First-principles data

Calculations on an O atom (bonded to 3 In and 1 Zn; 3.27 Å from the defect) at an O vacancy holding one H (charge +1; as H on metal; the missing O was bonded to 1 In and 2 Zn; nearest metals Zn at 1.8 Å, Zn at 1.9 Å, In at 2.4 Å, In at 3.4 Å and Zn at 3.5 Å) in amorphous ternary oxide containing indium and zinc in a mole ratio of 1 to 1 with HSE06 on r2SCAN geometries (remark: such values missed their lab check; a learned potential made the glass) yield a ¹⁷O NMR quadrupolar coupling parameter C_Q of 2.74 MHz.
Calculations on the recoil ejection of Br from the surface of initially bare Ge(100), with buckled dimers (p(2×2)), then modified (added Br: 6.3 per nm²) (kick along the outward normal to the Br atom, which has 1 Br-Ge bond to the surface and is outermost, 1.28 nm² cell at 0 K, one trajectory after a recoil of 3.941 eV) with r2SCAN molecular dynamics yield a highest force resisting the escape of Br from the surface of 2.11 eV/Å, an upward shift of the bromine atom where the force is largest of 0.60 angstrom, an ejection angle from the surface normal as the Br clears the surface of 18 deg, a lateral translational energy of Br upon detachment from the surface of 0.05 eV, a slab kinetic energy at the moment of Br escape of 0.27 eV and a maximum atomic displacement in the slab as the Br atom clears the surface of 0.80 angstrom.
Calculations on the gas-phase reaction Rh(Me-amd)(CO)2 + HI → RhH(Me-amd)I(CO)2 (Me-amd: N,N'-dimethylacetamidinate) with ωB97X-D3(BJ) (remark: the path may end in a higher isomer of the product) yield an interatomic distance of the former I–H bond in the product of 4.28 angstrom, a Mayer's bond order for the ruptured iodine-hydrogen bond in the reaction product of 0.07, an interatomic distance R(Rh-I) of the newly created bond in the product of 2.73 angstrom, a Rh–I Mayer bond order in the product (new bond) of 0.86, an interatomic distance R(Rh-H) of the newly created bond in the product of 1.55 angstrom and a Rh–H Mayer bond order in the product (new bond) of 0.85.
With harmonic transition-state theory on optB88-vdW//rev-vdW-DF2, we obtain for conversion of the ring species cyclo[C(O)CCH2CHCCCH2CH2]* to cyclo[C(O)CCHCHCCCH2CH2]* with release of H* onto Ir(100) (remark: the same calculation in rev-vdW-DF2 missed its lab check on barriers) a log10 of the forward rate constant in s⁻¹ at 200 °C of 7.0, a log10 of the forward rate constant in s⁻¹ at 300 °C of 8.1, a log10 of the forward rate constant in s⁻¹ at 400 °C of 9.0 and a 300 °C reverse rate constant per site at unit coverages, log10(k/s⁻¹) of 6.4.
Calculations on the recoil ejection of GeH from the surface of Si0.5Ge0.5(100), mixed dimers with OH on Si and H on Ge, on alternate sides of the dimer row (kick along the outward normal to the group GeH as a whole, which has 2 Ge-Ge and 1 Ge-Si bonds to the surface and whose Ge lies 2.09 Å below the highest atom, 1.22 nm² cell at 0 K, one trajectory after a recoil of 8.068 eV, the departing fragment being the kicked atoms with any ligands that hung on them, less any that have broken away) with r2SCAN molecular dynamics yield an E⊥ of the departing fragment at 11.8 fs of 7.15 eV, an E⊥ of the departing fragment at 23.8 fs of 5.35 eV, an E⊥ of the departing fragment at 38.8 fs of 3.38 eV, an E⊥ of the departing fragment at 57.61 fs of 2.14 eV, an E⊥ of the departing fragment at 81.94 fs of 1.37 eV and an E⊥ of the departing fragment at 108.11 fs of 1.19 eV.
With r2SCAN+rVV10, we obtain for a shorted capacitor of polar (Pca21) Hf0.5Zr0.5O2 (001) between W(110) electrodes (8 cation planes thick, ordered alloy, bcc W strained to fit the film, abrupt single-domain model, polarization counted from cubic fluorite, polarized from bottom to top, with one added O atom between cation planes 4 and 5 from the bottom, one per 79 Å², neutral cell, planes counted from the interface that the polarization points away from) (remark: not checked against measurements) a Fermi-level density of states of cation layer 1 of 0.10 per eV per cation, a Fermi-level density of states of cation layer 2 of 0.0052 per eV per cation, a Fermi-level density of states of cation layer 3 of 0.00028 per eV per cation, a Fermi-level density of states of cation layer 4 of 2.2e-05 per eV per cation, a Fermi-level density of states of cation layer 5 of 5.5e-05 per eV per cation and a Fermi-level density of states of cation layer 6 of 0.00064 per eV per cation.
With HSE06 ΔSCF on r2SCAN+rVV10 geometries, we obtain for a surface As atom (bonded to 3 Ga, and to Pt of the adsorbate; 0.2 Å below the adsorbate-free surface's top heavy atom) beside intact adsorbed Pt(MeCp)Me3 on bare GaAs (110) substrate (coverage 0.74 × 10¹⁴ cm⁻²) (remark: its lab check passed, but had no case like this; partly dissociated, with a bond stretched by over 18%) an As 3d5/2 BE shift from the substrate signal of 0.08 eV.
With DFT-PBEsol, we obtain for the band of the antisymmetric Si-O stretch of O bonded to two Si (one mode per cell) at the reacting site before the step O-SiMe3* + BCl3 → O-BCl2* + SiMe3Cl (earlier: SiMe3(NMe2) binds at O-H and loses NMe2 as HNMe2) on SiO2(101) (α-cristobalite, 4.9 single silanols/nm²) (slab model with a cell area of 1.6 nm²) (remark: not checked against measurements; rough, from few k-points) an integrated IR absorption intensity per cell, summed over both in-plane polarisations of 17 km/mol.
With r2SCAN+rVV10, we obtain for antipolar orthorhombic (Pbca) ZrO2 with Er on 6.25% of the cation sites and compensating vacancies on 1.56% of the O sites (clamped to the polar phase's (001) plane at +2% biaxial strain, in its own lowest orientation, one quasi-random Zr30Er2O63 cell) an ECN(Er) of 6.4, a mean bond length of erbium atoms of 2.264 angstrom, an ECN(Zr) of 6.7, a mean bond length of zirconium atoms of 2.159 angstrom, an ECN(O) of 3.4 and a mean bond length of oxygen atoms of 2.162 angstrom.
Calculations on the (La_Hf–H_i) defect complex in zircon-type hafnium orthosilicate (spin-1/2 center with charge +1 and roughly C1 symmetry) with r2SCAN on HSE06 geometries (remark: the defect's images may have set the spin's place) yield a spin population summed over all H atoms of 0.00 electrons, a spin population summed over all Hf atoms of -0.02 electrons, a spin population summed over all La atoms of 0.01 electrons, a spin population summed over all O atoms of 1.03 electrons and a spin population summed over all Si atoms of -0.01 electrons.
With LAK on r2SCAN geometries, we obtain for a Ga atom (bonded to 4 O; 2.98 Å from the defect) at interstitial H (charge -1; as H on metal; nearest metals Ga at 1.5 Å, Zn at 2.2 Å, Ga at 2.7 Å, Ga at 3.0 Å and Ga at 3.3 Å) in amorphous Ga-Zn oxide (Ga:Zn = 5:1) (remark: such values missed their lab check; a learned potential made the glass; usually not the lowest form at this charge; includes a lasting rearrangement of the glass) a ⁷¹Ga quadrupolar coupling constant C_Q of -17.5 MHz.
Calculations on 2H-MoTe2 (P63/mmc) with Ta on 4.17% of the Mo sites (5.4×10²⁰ cm⁻³) (bulk layered crystal, periodic array of neutral dopants, at the undoped r2SCAN+rVV10 lattice, no spin-orbit coupling) with r2SCAN on r2SCAN+rVV10 geometries (remark: not checked against measurements) yield a VBM energy of the doped crystal relative to the pristine VBM, after alignment at the host cores of 0.042 eV, a retained spectral weight at the valence band maximum (VBM) of 96 %, a Ta contribution to the valence band maximum of 2.6 %, a conduction-band shift ΔEc relative to the undoped crystal, aligned at the host cores of 0.026 eV, a spectral weight retained by the conduction band edge of 97 % and a Ta character of the CBM of 0.7 %.